- CdP2 [Pna21], +1% biaxial strain in the (100) plane: HSE06 hybrid DFT first-shell Cd bond distance (max.) 2.635 Å, lattice strain Δd/d<sub>0</sub> of the (100) planes -0.813 %
- Zn<sub>3</sub>Cd<sub>4</sub>S<sub>6</sub>Se [R3m]: HSE06 hybrid DFT computed minimum direct band gap 1.752 eV
- C6F4I2 [P21/c], +2% biaxial strain in the (001) plane: PET-MAD-S 1.6+D3(BJ) (machine-learned potential) E<sub>strain</sub> 0.305 meV/atom, mean in-plane normal stress in the tension-positive convention 0.071 GPa
- AlCoNbLi [P4/nmm]: MS0 computed band gap 0.00 eV
- RbKCu2C4 [P-4m2], at 4 GPa: DFT-LDA effective mass of electrons 0.32 m₀
- SnIn<sub>4</sub>S<sub>4</sub> [Pa-3], at the lattice parameters of In<sub>4</sub>SnSe<sub>4</sub>: HSE06 hybrid DFT effective mass of electrons 0.17 m₀
- CsLaSeTe [R3m]: TPSS effective mass of electrons 0.59 m₀
- NiCoRu<sub>2</sub>Si<sub>4</sub> [Cmmm], (010)-plane biaxial strain: +1%: DFT-LDA (remark: doubtful: the average over energy may be far from the value at the Fermi level itself, and can even change the other way) N(E) within ~0.2 eV of E<sub>F</sub> 0.645 states/eV per atom
- Ga<sub>3</sub>BP<sub>4</sub> [Amm2]: HSEsol computed band gap 1.49 eV
- infinite-layer CuCaO<sub>2</sub>, [001], [100] shear strain component = +5.4%: LAK N(E) within ~0.2 eV of E<sub>F</sub> 0.181 states/eV per atom, average band velocity magnitude at E<sub>F</sub> 6.589 10⁵ m/s, E<sub>strain</sub> 4.099 meV/atom, shear stress 2.085 GPa
- BiMnO3 [R3]: DFT (PBEsol) (remark: not the ground state) magnetization M 0.20 Bohr magnetons per atom; vs observed: BiMnO3 (phase not stated): saturation moment per atom 0.72 μB (polycrystal, bulk)
- FePdS2 [P-6m2], -3% uniaxial strain along [0001]: DFT (PBEsol) volume per atom 14.5 Å³/atom
- CoSc<sub>2</sub>Mg<sub>2</sub> [I4/mmm]: PBEsol+SOC (remark: doubtful: the k-mesh, or the interpolation on it, may be too coarse) magnetization M 0.11 Bohr magnetons per atom
- Nb<sub>2</sub>FeO<sub>6</sub> [P4<sub>2</sub>/mnm]: r2SCAN meta-GGA formation energy -2.57 eV per atom
- CaAg<sub>2</sub>SiS<sub>4</sub> [Pmn2<sub>1</sub>], (001)-plane biaxial strain: +3%: TASK optical absorption threshold at 10 per micron 4.257 eV, power reflection coefficient at 589 nm 14.28 %, index of refraction n for 589 nm light 2.215, extinction coefficient κ (λ = 589 nm) 0.000, index of refraction n for 193 nm light 2.228, extinction coefficient κ (λ = 193 nm) 1.085
- W<sub>5</sub>MoNb [Cm], (001)-plane biaxial strain: -1.5%: r2SCAN meta-GGA computed band gap 0.00 eV